crystal  symmetry  system  method  result  expt.
monoclinic GdZn3N16H32SeCl7  Pm  -  r2SCAN+rVV10  ρ_calc 2.63 g/cm³; energy above the lowest-energy combination of other phases 155 meV atom⁻¹; cohesive energy of the solid 3.39 eV atom⁻¹  -
trigonal YHfBe2Si2 (yttrium hafnium beryllium silicide)  P-3m1  -  r2SCAN  ρ_calc 6.04 g/cm³; energy above the lowest-energy combination of other phases 8 meV atom⁻¹; cohesive energy of the solid 5.26 eV atom⁻¹; N(E_F) 0.28 per eV per atom  -
orthorhombic ScRuB2 (scandium ruthenium boride)  Pnma  no spin  r2SCAN  ρ_calc 6.22 g/cm³; cohesive energy of the solid 6.42 eV atom⁻¹; N(E_F) 0.501 per eV per atom  -
triclinic Gd2LuYSi2O10  P-1  -  r2SCAN  ρ_calc 6.55 g/cm³; energy above the lowest-energy combination of other phases 5 meV atom⁻¹; cohesive energy of the solid 6.99 eV atom⁻¹  -
monoclinic GeSi2N4  Pm  -  r2SCAN  ρ_calc 3.97 g/cm³; cohesive energy of the solid 5.49 eV atom⁻¹  -
Sc5Ti2B8C2H2  R-3m  -  r2SCAN  ρ_calc 3.82 g/cm³; energy above the lowest-energy combination of other phases 27 meV atom⁻¹; cohesive energy of the solid 6.07 eV atom⁻¹; N(E_F) 0.23 per eV per atom  -
HfTi3Ge7TcF32  Cm  -  r2SCAN+rVV10  ρ_calc 3.97 g/cm³; energy above the lowest-energy combination of other phases 81 meV atom⁻¹; cohesive energy of the solid 4.78 eV atom⁻¹  -
Th4Co17Ir3  P-62m  -  r2SCAN  ρ_calc 11.73 g/cm³; energy above the lowest-energy combination of other phases 87 meV atom⁻¹; cohesive energy of the solid 5.44 eV atom⁻¹; N(E_F) 0.77 per eV per atom  -
orthorhombic In2SbAs  Pna21  -  r2SCAN+rVV10  ρ_calc 5.54 g/cm³; cohesive energy of the solid 3.01 eV atom⁻¹  -
Ca3Sc7Pt9  R3m  -  r2SCAN  ρ_calc 9.83 g/cm³; energy above the lowest-energy combination of other phases 22 meV atom⁻¹; cohesive energy of the solid 5.69 eV atom⁻¹; N(E_F) 0.47 per eV per atom  -
α-arsenic(III) selenide  -  -  r2SCAN+D4  ρ_calc 4.44 g/cm³; energy above the lowest-energy combination of other phases 27 meV atom⁻¹  density = 4.85 g/cm³ (monoclinic, single crystal, 293 K)
Ba2(BO3)I  P-3m1  -  r2SCAN+rVV10  ρ_calc 4.91 g/cm³; energy above the lowest-energy combination of other phases -12 meV atom⁻¹; cohesive energy of the solid 5.86 eV atom⁻¹  -
monoclinic MnV2O7 (manganese vanadium oxide)  P21  -  r2SCAN+U  ρ_calc 3.15 g/cm³; energy above the lowest-energy combination of other phases 48 meV atom⁻¹  -
monoclinic Tb2GaAlO6 (terbium gallium aluminum oxide)  P21/c  -  HSE06  ρ_calc 7.98 g/cm³; energy above the lowest-energy combination of other phases 23 meV atom⁻¹  -
orthorhombic K3GaSb2 (potassium gallium antimonide)  Ibam  -  r2SCAN+rVV10  ρ_calc 3.21 g/cm³; energy above the lowest-energy combination of other phases 14 meV atom⁻¹; cohesive energy of the solid 2.43 eV atom⁻¹  -
Mg3AsN  P63/mmc  -  r2SCAN+rVV10  ρ_calc 3.56 g/cm³; energy above the lowest-energy combination of other phases 46 meV atom⁻¹; cohesive energy of the solid 3.53 eV atom⁻¹  -
triclinic Sc17Ti4Ta4C21 (scandium titanium tantalum carbide)  P-1  -  r2SCAN  ρ_calc 5.27 g/cm³; energy above the lowest-energy combination of other phases 20 meV atom⁻¹; cohesive energy of the solid 6.80 eV atom⁻¹; N(E_F) 0.24 per eV per atom  -
IrN6F  Pnma  -  r2SCAN+rVV10  ρ_calc 3.77 g/cm³; energy above the lowest-energy combination of other phases 108 meV atom⁻¹; cohesive energy of the solid 4.84 eV atom⁻¹  -
hexagonal YAlO3  P63/mmc  -  r2SCAN  ρ_calc 4.63 g/cm³; energy above the lowest-energy combination of other phases 113 meV atom⁻¹; cohesive energy of the solid 6.77 eV atom⁻¹  YAlO3 (perovskite, Pnma): density = 5.35 g/cm³ (from unit-cell volume)
hexagonal molybdenum(IV) sulfide  P-62c  -  rev-vdW-DF2  ρ_calc 4.74 g/cm³; energy above the lowest-energy combination of other phases 13 meV atom⁻¹  MoS2 (molybdenite, P63/mmc): density = 5.06 g/cm³
tetragonal intermetallic Nb2RuPt  P4/mmm  -  r2SCAN  ρ_calc 12.56 g/cm³; energy above the lowest-energy combination of other phases 41 meV atom⁻¹; cohesive energy of the solid 6.68 eV atom⁻¹; N(E_F) 0.79 per eV per atom  -
Mo2Co3Si Laves phase  -  -  r2SCAN  ρ_calc 9.23 g/cm³; energy above the lowest-energy combination of other phases 28 meV atom⁻¹; cohesive energy of the solid 5.20 eV atom⁻¹; N(E_F) 1.00 per eV per atom  -
hexagonal Ti5PbC4 (titanium lead carbide)  P63/mmc  -  r2SCAN  ρ_calc 6.71 g/cm³; energy above the lowest-energy combination of other phases 18 meV atom⁻¹; cohesive energy of the solid 6.54 eV atom⁻¹; N(E_F) 0.36 per eV per atom  -
hexagonal intermetallic Pt3SnBi2  P63/mmc  -  r2SCAN+rVV10  ρ_calc 14.23 g/cm³; energy above the lowest-energy combination of other phases 27 meV atom⁻¹; cohesive energy of the solid 4.85 eV atom⁻¹; N(E_F) 0.41 per eV per atom  -